Simulation summary

compound; space group; case; theory; remark; result
CeCr2CSi2; P4/mmm; neutral point defect Si_C, calculated in a cell of 24 atoms; GGA-PBEsol; -; "mean outward shift of the defect site's first shell of neighbours 0.172 Å; largest shift of a host atom 0.172 Å"
ordered Si3.5Ge1.5C2; P1; neutral point defect V_Si (site 5 of 7), calculated in a cell of 28 atoms; r²SCAN; doubtful: the result may have an error that comes from the set-up or the analysis; mean outward shift of the defect site's first shell of neighbours 0.037 Å
Mg3ScZn8; P3m1; neutral point defect V_Zn (site 3 of 4), calculated in a cell of 36 atoms; r²SCAN; -; "mean outward shift of the defect site's first shell of neighbours -0.060 Å; largest shift of a host atom 0.077 Å"
InGa6AlN8; P3m1; neutral N vacancy (site 7 of 8), 48-atom cell; r²SCAN; -; "mean outward shift of the defect site's first shell of neighbours -0.042 Å; largest shift of a host atom 0.088 Å"
NaYCoWO6; P21; neutral Y-on-Na antisite, 40-atom cell; r²SCAN; -; "mean outward shift of the defect site's first shell of neighbours -0.096 Å; largest shift of a host atom 0.162 Å"
TiFeSi; Pnma; neutral point defect V_Fe, calculated in a cell of 24 atoms; r²SCAN; -; "mean outward shift of the defect site's first shell of neighbours -0.075 Å; largest shift of a host atom 0.158 Å"
Pd13Tl9; P-3m1; neutral point defect V_Tl (site 2 of 3), calculated in a cell of 44 atoms; r²SCAN; -; "mean outward shift of the defect site's first shell of neighbours -0.056 Å; largest shift of a host atom 0.233 Å"
Ca6Au5Cu; C2/m; neutral Cu-on-Ca antisite (next to 6 Au and 2 Cu), 36-atom cell; r²SCAN; -; "mean outward shift of the defect site's first shell of neighbours -0.407 Å; largest shift of a host atom 0.946 Å"
SrPdNiZn; R3m; neutral point defect Pd_Ni, calculated in a cell of 32 atoms; r²SCAN; -; "mean outward shift of the defect site's first shell of neighbours 0.026 Å; largest shift of a host atom 0.058 Å"
ordered Ga0.25Al0.75P0.5As0.5; Amm2; neutral point defect P_Ga, calculated in a cell of 32 atoms; r²SCAN; -; "mean outward shift of the defect site's first shell of neighbours 0.050 Å; largest shift of a host atom 0.065 Å"
InGa4AlSb6; Cm; neutral point defect V_Sb (site 2 of 4), calculated in a cell of 36 atoms; r²SCAN; -; "mean outward shift of the defect site's first shell of neighbours -0.231 Å; largest shift of a host atom 0.737 Å"
Ti3InO; Cmcm; neutral point defect Ti_In, calculated in a cell of 30 atoms; r²SCAN; -; "mean outward shift of the defect site's first shell of neighbours -0.049 Å; largest shift of a host atom 0.073 Å"
ordered Cd0.125Zn0.875S0.75Te0.25; Cm; neutral point defect V_S (site 4 of 4), calculated in a cell of 32 atoms; r²SCAN; -; "mean outward shift of the defect site's first shell of neighbours 0.019 Å; largest shift of a host atom 0.682 Å"
ordered RuGe0.125Si0.875; P4/mmm; neutral point defect V_Si (site 4 of 5), calculated in a cell of 32 atoms; r²SCAN; -; "mean outward shift of the defect site's first shell of neighbours 0.029 Å; largest shift of a host atom 0.113 Å"
MgSc2Pt2; P4/mbm; neutral point defect V_Pt, calculated in a cell of 30 atoms; r²SCAN; -; "mean outward shift of the defect site's first shell of neighbours 0.025 Å; largest shift of a host atom 0.126 Å"
CaWO4; C2/c; neutral point defect V_O, calculated in a cell of 24 atoms; r²SCAN; -; "mean outward shift of the defect site's first shell of neighbours 0.028 Å; largest shift of a host atom 0.163 Å"
La2PTe; R-3m; neutral point defect V_P, calculated in a cell of 28 atoms; r²SCAN; -; "mean outward shift of the defect site's first shell of neighbours 0.102 Å; largest shift of a host atom 0.106 Å"
Hf4Zr3C7; R-3m; neutral Zr vacancy (site 2 of 2), 42-atom cell; r²SCAN; -; "mean outward shift of the defect site's first shell of neighbours 0.129 Å; largest shift of a host atom 0.130 Å"
ordered Cd0.25Zn0.75O; Pm; neutral point defect V_Zn (site 1 of 6), calculated in a cell of 32 atoms; r²SCAN; -; "mean outward shift of the defect site's first shell of neighbours 0.147 Å; largest shift of a host atom 0.219 Å"
V3Pd5; Cmmm; neutral point defect Vac_Pd (site 3 of 3), calculated in a cell of 32 atoms; r²SCAN; doubtful: the cells may be in different spin or electronic states, so their differences needn't come from the stated change; "mean outward shift of the defect site's first shell of neighbours -0.046 Å; largest shift of a host atom 0.153 Å"
Li2PdSb; F-43m; neutral Sb vacancy, 32-atom cell; r²SCAN; -; "mean outward shift of the defect site's first shell of neighbours -0.189 Å; largest shift of a host atom 0.558 Å"
Ni7Au2; P-31m; neutral point defect Ni_Au, calculated in a cell of 27 atoms; r²SCAN; -; "mean outward shift of the defect site's first shell of neighbours -0.055 Å; largest shift of a host atom 0.098 Å"
InGaAl5P7; R3m; neutral point defect V_Al (site 2 of 5), calculated in a cell of 42 atoms; r²SCAN; -; "mean outward shift of the defect site's first shell of neighbours -0.630 Å; largest shift of a host atom 2.289 Å"
LaHg2Tl; Fm-3m; neutral point defect La_Hg, calculated in a cell of 32 atoms; r²SCAN; -; "mean outward shift of the defect site's first shell of neighbours 0.145 Å; largest shift of a host atom 0.223 Å"